Simulation summary

Crystal	Symmetry	Theory	Result
Ta3MnB7	Cmcm, #63	DFT-r2SCAN	interband ε2 (3 eV) 14; interband ε2 (5 eV) 9.3
Ta5Cu4Ge4	I4/m, #87	DFT-r2SCAN	interband ε2 (3 eV) 15; interband ε2 (5 eV) 12
Ba2MgZn3Ge4	P-4m2, #115	DFT-r2SCAN	interband ε2 (3 eV) 19; interband ε2 (5 eV) 7.2
AgPdS4	P2/c, #13	DFT-r2SCAN	interband ε2 (0.5 eV) 18; interband ε2 (0.75 eV) 6.5; interband ε2 (1 eV) 3.4; interband ε2 (1.25 eV) 3.6; interband ε2 (1.5 eV) 7.0; interband ε2 (2 eV) 8.3
Ba2Au6GaSi2	R-3m, #166	DFT-r2SCAN	interband ε2 (3 eV) 6.9; interband ε2 (5 eV) 5.5
Pu3CSb	Pm-3m, #221	DFT-r2SCAN	interband ε2 (3 eV) 10; interband ε2 (5 eV) 9.5
CoRuAlSi	Pmmm	DFT-r2SCAN	interband ε2 (0.5 eV) 21; interband ε2 (0.75 eV) 21; interband ε2 (1 eV) 24; interband ε2 (1.25 eV) 21; interband ε2 (1.5 eV) 16; interband ε2 (2 eV) 17
VNi4Ru	Cmcm, #63	DFT-r2SCAN	interband ε2 (0.5 eV) 87; interband ε2 (0.75 eV) 86; interband ε2 (1 eV) 73; interband ε2 (1.25 eV) 67; interband ε2 (1.5 eV) 58; interband ε2 (2 eV) 43
V2MoZn	P4/mmm, #123	DFT-r2SCAN	interband ε2 (3 eV) 22; interband ε2 (5 eV) 11
Ca2Zn3Ge	Pmc21, #26	DFT-r2SCAN	interband ε2 (0.5 eV) 28; interband ε2 (0.75 eV) 23; interband ε2 (1 eV) 17; interband ε2 (1.25 eV) 20; interband ε2 (1.5 eV) 21; interband ε2 (2 eV) 24
UOs3B2	P6/mmm, #191	DFT-r2SCAN	interband ε2 (3 eV) 19; interband ε2 (5 eV) 12
BaNiCuP2	I-4m2, #119	DFT-r2SCAN	interband ε2 (0.5 eV) 48; interband ε2 (0.75 eV) 26; interband ε2 (1 eV) 14; interband ε2 (1.25 eV) 7.8; interband ε2 (1.5 eV) 5.7; interband ε2 (2 eV) 4.9
Ni2In9	P2/m, #10	DFT-r2SCAN	interband ε2 (3 eV) 11; interband ε2 (5 eV) 3.2
Ni2F5	C2/m, #12	r2SCAN+U	interband ε2 (0.5 eV) 0.03; interband ε2 (0.75 eV) 7.3; interband ε2 (1 eV) 8.7; interband ε2 (1.25 eV) 6.1; interband ε2 (1.5 eV) 3.4; interband ε2 (2 eV) 2.6
Zr5Bi	Cmmm, #65	DFT-r2SCAN	interband ε2 (0.5 eV) 88; interband ε2 (0.75 eV) 60; interband ε2 (1 eV) 43; interband ε2 (1.25 eV) 34; interband ε2 (1.5 eV) 24; interband ε2 (2 eV) 19
Y3Ni4Zn2	C2/m, #12	DFT-r2SCAN	interband ε2 (0.5 eV) 84; interband ε2 (0.75 eV) 52; interband ε2 (1 eV) 35; interband ε2 (1.25 eV) 24; interband ε2 (1.5 eV) 21; interband ε2 (2 eV) 18